DFT results

| Crystal | Space group | System | Functional | Calculated band gap [eV] | experimental value |
|---|---|---|---|---|---|
| MgCdTe<sub>2</sub> | P-4m2 | - | DD-r2SCANH | 2.67 | - |
| Na<sub>3</sub>VTe<sub>4</sub> | P-43m | - | B1WC | 2.08 | - |
| Zr<sub>3</sub>Si<sub>2</sub>GeN<sub>8</sub> | Cm | at 10 GPa | evGW0@r2SCAN | 1.28 | - |
| BaPdO<sub>3</sub> | P6<sub>3</sub>mc | - | DFT (r2SCAN) | 1.94 | - |
| C<sub>8</sub>H<sub>18</sub>N<sub>2</sub>Te<sub>4</sub> | C2/m | +1.5% (100) biaxial strain, out-of-plane dimension fixed | HSE12 | 1.62 | - |
| Fe<sub>6</sub>GaCd | P4/mmm | at the lattice parameters of Fe<sub>6</sub>GaIn | BEEF-vdW | 0.00 | - |
| TiTaCo<sub>2</sub>Al<sub>4</sub> | Pmm2 | +1.5% (010) biaxial strain, out-of-plane dimension fixed | DFT (PBEsol) | 0.00 | - |
| copper(I) dicyanamide | Cmcm | ε_[001] = +1%, uniaxial | rev-vdW-DF2 | 2.09 | - |
| molybdenum monoboride | I4<sub>1</sub>/amd | ε_[001] = -1.5%, uniaxial | hybrid DFT (HSE06) | 0.00 | unstrained MoB (α, I41/amd): band gap = 0 eV (metallic, no gap) |
| tetragonal calcium titanium trioxide | - | +1.5% strain along the [110] axis, no transverse cell relaxation | GW (G₀W₀@HSE06) | 4.26 | unstrained CaTiO3 (Pnma): band gap = 3.5 eV (powder) |
| Sr3Ag2Zn2P4 | P-3m1 | -1.2% biaxial strain in the (10-10) plane | TM | 0.00 | - |
| Zr2Ti2CrN5 | Cm | spins up-up-down | hybrid DFT (HSE06) | 0.00 | - |
| W<sub>2</sub>NiPt | Cmcm | - | DFT (r2SCAN) | 0.00 | - |
| Al<sub>3</sub>AsSb<sub>2</sub> | Cm | - | HSEsol | 0.00 | - |
| In5GaAlP7 | R3m | +1.2% biaxial strain in the (0001) plane | DFT (r2SCAN) | 0.93 | - |
| Ag<sub>2</sub>Sn<sub>5</sub> | C2/m | at the lattice parameters of Ag<sub>2</sub>In<sub>5</sub> | DFT-LDA | 0.00 | - |